First-principles data

1. C₂₀H₁₄Te₂ in C2/c: r2SCAN+rVV10 electric field gradient (EFG) V_zz at tellurium nuclei -90.5 ×10²¹ V/m², η_Q(Te) 0.38
2. MoCs₂SCl₅ in I4mm: r2SCAN+U+rVV10 electric field gradient (EFG) V_zz at cesium nuclei 3.82 ×10²¹ V/m², η_Q(Cs) 0.24, magnitude of C_Q(Cs) 0.317 MHz, frequency of the uppermost Cs NQR line 0.067 MHz, electric field gradient (EFG) V_zz at molybdenum nuclei -1.23 ×10²¹ V/m², η_Q(Mo) 0.03
3. In₄TlS₅Br in P2₁/m: r²SCAN electric field gradient (EFG) V_zz at thallium nuclei -5.13 ×10²¹ V/m², η_Q(Tl) 0.24, electric field gradient (EFG) V_zz at bromine nuclei -12.0 ×10²¹ V/m², η_Q(Br) 0.23, magnitude of C_Q(Br) 89.8 MHz, frequency of the uppermost Br NQR line 45.3 MHz
4. InAuPt₂Ba₈ in P2/m: r²SCAN electric field gradient (EFG) V_zz at indium nuclei -4.91 ×10²¹ V/m², η_Q(In) 0.88, magnitude of C_Q(In) 91.6 MHz, frequency of the uppermost In NQR line 14.3 MHz
5. GaInCa₂S₅ in Cmc2₁: r²SCAN electric field gradient (EFG) V_zz at indium nuclei 2.82 ×10²¹ V/m², η_Q(In) 0.42, magnitude of C_Q(In) 52.7 MHz, frequency of the uppermost In NQR line 8.65 MHz, electric field gradient (EFG) V_zz at gallium nuclei -4.02 ×10²¹ V/m², η_Q(Ga) 0.64
6. SnGa₆AgCa₂ in P-4m2: r²SCAN electric field gradient (EFG) V_zz at calcium nuclei -0.81 ×10²¹ V/m², η_Q(Ca) 0.83, magnitude of C_Q(Ca) 0.799 MHz, frequency of the uppermost Ca NQR line 0.158 MHz, electric field gradient (EFG) V_zz at silver nuclei -5.70 ×10²¹ V/m², η_Q(Ag) 0.00
7. Ag2Au2Zn in C2/c: r²SCAN electric field gradient (EFG) V_zz at silver nuclei -1.68 ×10²¹ V/m², η_Q(Ag) 0.49, electric field gradient (EFG) V_zz at zinc nuclei -1.25 ×10²¹ V/m², η_Q(Zn) 0.79, magnitude of C_Q(Zn) 3.70 MHz, frequency of the uppermost Zn NQR line 1.01 MHz
8. Ba₄AsPI₂ in P2/m: r2SCAN+rVV10 electric field gradient (EFG) V_zz at arsenic nuclei 3.08 ×10²¹ V/m², η_Q(As) 0.13, magnitude of C_Q(As) 23.1 MHz, frequency of the uppermost As NQR line 11.6 MHz, electric field gradient (EFG) V_zz at phosphorus nuclei 1.22 ×10²¹ V/m², η_Q(P) 0.14